Simulation summary

[r2SCAN+U] Sr2Mn3(HPO4)2(PO4)2 (P21/c): average on-site force constant of Sr = 95 N/m, average on-site force constant of Mn = 137 N/m, average on-site force constant of H = 173 N/m, average on-site force constant of P = 1023 N/m, average on-site force constant of O = 345 N/m
[r2SCAN+rVV10] orthorhombic lithium selenoindate: average on-site force constant of Li = 45 N/m, average on-site force constant of In = 146 N/m, average on-site force constant of Se = 112 N/m
[r²SCAN] cubic Laves phase CaPd2: average on-site force constant of Ca = 63 N/m, average on-site force constant of Pd = 122 N/m
[r2SCAN+rVV10] sodium indium telluride NaInTe2 (I4/mcm): average on-site force constant of Na = 11 N/m, average on-site force constant of In = 113 N/m, average on-site force constant of Te = 79 N/m
[r²SCAN] alpha-rhombohedral elemental boron: average on-site force constant of B = 356 N/m
[r2SCAN+U] Ag7NiF12 (R-3): average on-site force constant of Ag = 120 N/m, average on-site force constant of Ni = 237 N/m, average on-site force constant of F = 69 N/m
[r²SCAN] HfNi2Si2 (I4/mmm): average on-site force constant of Hf = 123 N/m, average on-site force constant of Ni = 176 N/m, average on-site force constant of Si = 236 N/m
[r²SCAN] CsNa3Li12Ge4O16 (I4/m): average on-site force constant of Cs = 77 N/m, average on-site force constant of Na = 35 N/m, average on-site force constant of Li = 78 N/m, average on-site force constant of Ge = 613 N/m, average on-site force constant of O = 218 N/m
[r²SCAN] Nd2As4O9 (P-1): average on-site force constant of Nd = 205 N/m, average on-site force constant of As = 396 N/m, average on-site force constant of O = 213 N/m
[r²SCAN] barium copper cadmium sulfide Ba2Cu2Cd2S5 (C2/m): average on-site force constant of Ba = 65 N/m, average on-site force constant of Cu = 60 N/m, average on-site force constant of Cd = 89 N/m, average on-site force constant of S = 102 N/m
[r²SCAN] NaLiSiF6 (P312): average on-site force constant of Na = 52 N/m, average on-site force constant of Li = 63 N/m, average on-site force constant of Si = 649 N/m, average on-site force constant of F = 186 N/m
[r2SCAN+rVV10] ordered Cd0.5Zn0.5Te (Cm): average on-site force constant of Cd = 84 N/m, average on-site force constant of Zn = 78 N/m, average on-site force constant of Te = 113 N/m